First-principles data

| formula | space group | system | functional | remark | result |
|---|---|---|---|---|---|
| GdB2O4(OH) | P21/c, monoclinic | - | HSE | - | theoretical bandgap energy 6.81 eV |
| LaGa6 | P4/nbm, tetragonal | - | r2SCAN+rVV10 | - | Wulff shape elongation 1.27; equilibrium morphology flatness 1; largest {hkl} Wulff area fraction 50 %; Wulff-shape surface energy Σγ_hkl A_hkl/ΣA_hkl 0.98 J/m^2; formation energy of a 5 nm nanoparticle -0.258 eV/atom; sphericity of the Wulff shape 0.95 |
| Cd2BeTe3 | Cmc21, orthorhombic | - | G0W0@r2SCAN (with r2SCAN's spin-orbit coupling added) | - | theoretical minimum direct band gap (G0W0+SOC) 2.35 eV; theoretical ΔEg (direct minus fundamental, SOC-corrected G0W0) 0.00 eV |
| Fe2CoAl4 | I4/mmm, tetragonal | (110) face | r²SCAN | on the CoAl2 side of (110), with the saddle 0.12 eV below the gas | r2SCAN NH3(g) dissociative chemisorption barrier 0.00 eV |
| CaSnSe2 | I41/amd | - | r2SCAN+rVV10 | - | density 4.95 g/cm3; cohesive energy (E_coh) 4.14 eV/atom |
| CuGa2AsTe2 | I-4m2 | (001) surface | r2SCAN+rVV10 | - | EA (semi-local DFT) 3.87 eV; semilocal ionization energy 4.42 eV |
| Ba15SrCu16O24 | Cm, monoclinic | - | r2SCANh | - | theoretical electronic band gap Eg with SOC included 3.10 eV; density 5.04 g/cm3; E_hull (compound itself excluded from the hull) 29 meV atom⁻¹ |
| Ca2ZnN2 | I4/mmm, tetragonal | neutral zinc vacancy | r²SCAN | - | M_tot(with vacancy) − M_tot(pristine) 2 Bohr magnetons |
| Cu3BeS4 | I-42m, tetragonal | (110) face | r²SCAN | on the CuBeS2 side of (110), O next to Be, H to S | r²SCAN barrier height ΔE‡ for dissociating adsorbed H2O 0.85 eV; r2SCAN energy of H2O fragments coadsorbed on neighboring sites -0.45 eV; r²SCAN transition state energy for dissociative chemisorption of H2O -0.324 eV |
| Er2CuGe4O12 | P-1, triclinic | - | r²SCAN | 4f moments left out; the magnetic order is undecided | highest magnetic moment on any atom 0.70 Bohr magnetons; saturation magnetization 0.05 T |
| Ca7CoPt24O48 | Cmmm | - | r²SCAN | - | density 10.20 g/cm3; E_hull (compound itself excluded from the hull) 6 meV atom⁻¹; cohesive energy (E_coh) 4.83 eV/atom |
| Ti3SnO8 | P2/m, monoclinic | - | r²SCAN | - | electronic contribution to the dielectric constant from r2SCAN 6.06 |